S diffusion along the Σ3(111)[11̄0] symmetric tilt GB in fcc Rh by PBEsol (remark: the same calculation in r2SCAN missed its lab check) => activation energy including any defect formation (along [1-10]) 2.42 eV, activation energy including any defect formation (along [11-2]) 2.42 eV, activation energy in the easiest direction minus the bulk's -0.09 eV, activation energy in the easiest direction minus the bulk's, plus the segregation energy -0.19 eV
In diffusion in bulk Ru by RPBE (remark: the same calculation in r2SCAN missed its lab check) => activation energy including any defect formation 4.43 eV
magnesium grain-boundary diffusion along the CSL Σ5 (310)[001] symmetric tilt boundary in face-centred cubic copper by PBEsol (remark: the same calculation in r2SCAN missed its lab check; may depend on the cell's width) => activation energy including any defect formation (along [001]) 1.67 eV, activation energy in the easiest direction minus the bulk's -0.20 eV, activation energy in the easiest direction minus the bulk's, plus the segregation energy -1.16 eV
carbon diffusion along the CSL heterointerface of Ir(111) and N-terminated TaN(0001) in the WC structure, coincidence-site match of 16:13 surface cells, θ = 13.9°, TaN strain 2.7%, 2.7% by RPBE (remark: the same calculation in r2SCAN missed its lab check; an idealized interface) => activation energy including any defect formation (along [-101]) 1.56 eV, activation energy including any defect formation (along [1-21]) 1.56 eV, activation energy in the easiest direction minus the bulk's 0.07 eV, activation energy in the easiest direction minus the bulk's, plus the segregation energy -1.70 eV
Th diffusion along the Σ3(111)[11̄0] symmetric tilt GB in fcc Ir by RPBE (remark: the same calculation in r2SCAN missed its lab check) => activation energy including any defect formation (along [1-10]) 2.57 eV, activation energy including any defect formation (along [11-2]) 2.57 eV, activation energy in the easiest direction minus the bulk's -0.29 eV, activation energy in the easiest direction minus the bulk's, plus the segregation energy -0.47 eV
Sn migration along a Σ3 [11̄0](112) symmetric tilt boundary of bcc-Mo by r2SCAN (remark: this method missed its lab check) => activation energy including any defect formation (along [1-10]) 3.96 eV, activation energy including any defect formation (along [11-1]) 3.69 eV, activation energy in the easiest direction minus the bulk's -0.46 eV, activation energy in the easiest direction minus the bulk's, plus the segregation energy -0.72 eV
H migration along a Σ3 [11̄0](112) symmetric tilt boundary of bcc-W by PBEsol (remark: the same calculation in r2SCAN missed its lab check) => activation energy including any defect formation (along [1-10]) 0.55 eV, activation energy including any defect formation (along [11-1]) 0.60 eV, activation energy in the easiest direction minus the bulk's 0.35 eV, activation energy in the easiest direction minus the bulk's, plus the segregation energy -0.33 eV